Computed values

HSE06 on r2SCAN geometries run on amorphous In-Ga oxide (In:Ga = 1:5), O atom (bonded to 4 Ga; to 3 Ga without the defect; 4.00 Å from the defect) at an O vacancy with one H 3.2 Å away (charge -1; as H on metal; the missing O was bonded to 3 Ga; the metals nearest to the vacant site are Ga at 1.6 Å, In at 1.8 Å, Ga at 2.1 Å, Ga at 3.1 Å and Ga at 3.4 Å) (remark: such values missed their lab check; a learned potential made the glass; metals trap two of the electrons, and in HSE06 such forms are almost never as stable as charge +1; the sign means little, as η is near 1) finished: C_Q(¹⁷O) = 1.52 MHz
r²SCAN run on amorphous In-Ga-Zn oxide (In:Ga:Zn = 1:4:1), O atom (bonded to 1 Ga and 2 Zn; 2.08 Å from the defect) at an O vacancy (charge 0; the missing O was bonded to 3 Ga; nearest metals Ga at 2.2 Å, Ga at 2.3 Å, Ga at 2.3 Å, Zn at 2.8 Å and Ga at 3.1 Å) (remark: not checked against measurements; a learned potential made the glass; includes a lasting rearrangement of the glass; with the core hole its sign may differ) finished: O 1s XPS binding energy shift (initial-state approximation) referenced to the mean of all O sites in the defect-free film = -0.32 eV, O 1s BE shift (initial state only, same atom, defective minus pristine) = 0.08 eV
r²SCAN run on α-Al2O3 (R-3c), Ge on Al's site next to Zn on Al's site, in its lowest form at each charge (remark: the pair may not be bound; not checked against measurements) finished: relaxation volume for q = -2, EF at the VBM = 18.3 Å^3, relaxation volume in charge state -2 with the Fermi level at the conduction band minimum = 2.4 Å^3, gradient of formation energy against tensile biaxial strain, (001) plane, charge -2, p-type limit (EF at VBM) = -730 meV/%, dE_f/dε for uniaxial stress ∥ [100] (ε > 0 in tension, q = -2, EF = E_VBM, min. over orientations) = -289 meV/%, formation energy change per unit tensile strain under [100] uniaxial stress, highest value over orientations, q = -2, EF at the valence band maximum = -240 meV/%
r2SCAN+rVV10 run on substrate-free film of 6 cation layers cut parallel to (0001) from a wurtzite-type ZnO crystal (P63mc), 2×2 slab, F⁻ on the positive side and H⁺ on the negative side, each at a coverage of 4 per 36 Å² (remark: not checked against measurements; the relaxation didn't fully converge; without spin, though a triplet is lower in r2SCAN+rVV10) finished: Δd_1,2/d_bulk (cation layers counted from the positive-polarization face) = 9.5 %, Δd_2,3/d_bulk (cation layers counted from the positive-polarization face) = 2.2 %, Δd_3,4/d_bulk (cation layers counted from the positive-polarization face) = 0.5 %, Δd_4,5/d_bulk (cation layers counted from the positive-polarization face) = 0.4 %, Δd_5,6/d_bulk (cation layers counted from the positive-polarization face) = 0.2 %
r2SCAN+rVV10 with HSE06 band edges run on ordered AlSb0.75As0.25 (P-43m, cubic), N at an interstitial site (N_i), ordered alloy, elemental reference states for all atomic chemical potentials (remark: a lower state may be missing; not checked against measurements) finished: ΔHf (EF = E_VBM + Eg/2) = 1.15 eV, favoured charge state with the Fermi energy at the middle of the band gap = 0.00 e
r2SCAN+rVV10 run on shorted capacitor with N-ended TiN(111) electrodes on both sides of monoclinic (P21/c) Hf0.5Zr0.5O2 (001), 8 cation planes thick, ordered alloy, clamped to the polar phase's lattice, twofold axis a along the polar phase's long axis, rock-salt TiN strained to fit the film, abrupt single-domain model, at the wider of its two interfaces (remark: not checked against measurements; an electrode reconstructed; the film reconstructed here) finished: distance along the interface normal from the film's last cations to the 1st electrode layer = 3.42 angstrom, buckling Δz of the first electrode plane = 0.16 angstrom, net charge of the nearer electrode half by Bader partitioning, normalised to interface area = -0.23 e/nm², avg. Bader charge, outermost film O = -1.27 e, maximum height of the film's O atoms above its outermost cation plane = 1.01 angstrom
r2SCAN on HSE06 geometries run on w-AlN, Zr on the Al site neighboring C on the N site (Zr_Al–C_N), charge +1, spin 1/2, about C3v symmetry, nucleus: Al with 3 N at 1.87 to 1.89 Å and 1 C at 1.97 Å, 1.97 Å from the atom with the most spin, mean of 3 alike (remark: the isotropic part lacks core polarization) finished: ²⁷Al isotropic hyperfine coupling constant = -24.5 MHz, ²⁷Al anisotropic hyperfine constant b (A∥ = a + 2b) = 1.37 MHz
RPBE run on diffusion of silicon along a Σ7 (321)[-111] symmetrical tilt grain boundary in face-centered cubic iridium (remark: the same calculation in r2SCAN missed its lab check) finished: Em of the Si–vacancy complex on Ir sites, ∥ [-111] = 1.17 eV, Em of the Si–vacancy complex on Ir sites, ∥ [1-45] = 1.29 eV, Si interstitial(cy) migration barrier along [-111] = 2.16 eV, Si interstitial(cy) migration barrier along [1-45] = 2.50 eV
rev-vdW-DF2 run on adsorbate-free rutile-type SnO2(110), ordered monolayer of the amine C8H19N (R-NH2 → RNH2*, R = octyl), 3.11 molecules/nm², 2 per cell (remark: this kind of calculation missed its lab check; sensitive to the slab's thickness; such tilts were far too large) finished: average inclination of the tails to the substrate normal = 59 degrees
RPBE on r2SCAN geometries run on VN (P-6m2, hexagonal), Ti hopping between interstitial positions (remark: not checked against measurements) finished: ΔE (true interstitial − most stable form, on a host atom's site) = 1.28 eV
LAK on r2SCAN geometries run on amorphous gallium-zinc oxide (1:2 Ga:Zn), O atom (bonded to 1 Ga and 3 Zn; 2.99 Å from the defect) at interstitial H (charge -1; as a hydroxyl; nearest metals Zn at 2.2 Å, Zn at 2.4 Å, Zn at 2.4 Å, Zn at 2.5 Å and Zn at 2.6 Å) (remark: such values missed their lab check; a learned potential made the glass; metals trap two of the electrons, and in HSE06 such forms are almost never as stable as charge +1; includes a lasting rearrangement of the glass) finished: C_Q(¹⁷O) = -2.01 MHz
r²SCAN run on Ru2Si (Pnma), free-standing 0.8 nm thick (010) film, 4 atomic layers, 300 K, current along [100], by projection on atomic spheres finished: proportion of the total ballistic conductance G_bal on the Ru and Si atoms of plane 1 from the top = 26.5 %, proportion of the total ballistic conductance G_bal on the Ru and Si atoms of plane 2 from the top = 23.5 %
CCSD(T)//ωB97X-D3(BJ) run on the gas-phase dissociation SePhCl → SeCl + Ph (remark: not checked against measurements) finished: 0 K bond dissociation energy = 3.14 eV
harmonic transition-state theory on optB88-vdW//rev-vdW-DF2 run on the reaction Zr(N(CH3)2)3(Cp)* → Zr(N(CH3)2)2(Cp)* + N(CH3)2* on Al-terminated D023-ZrAl3(110) (remark: the same calculation in rev-vdW-DF2 missed its lab check on barriers) finished: log10 kf(200 °C) in s⁻¹ = 9.5, log10 kf(300 °C) in s⁻¹ = 9.9, log10 kf(400 °C) in s⁻¹ = 10.1, log10 kb (s⁻¹ per site, unit coverages) at 300 °C = -6.5, log10 of the reaction probability per gas-surface collision at 300 °C = 0.0
one-shot HSE06 on r2SCAN+rVV10 orbitals and geometries run on c-CeO2(111) (fluorite, Fm-3m, free-standing slab, 5 cation layers), biaxially strained by -2%, no adsorbates (remark: not checked against measurements; the k-mesh can miss a band edge) finished: ionization energy averaged over both surfaces = 7.39 eV
r2SCAN+rVV10 run on Si(110) (rest of the surface covered with H), reaction I* + H* → HI(g) (recombinative desorption) at two bonded surface atoms (Si-I and Ge-H), simulation cell of area 1.25 nm² finished: ZPE correction to the reaction energy, to the separated products = -0.10 eV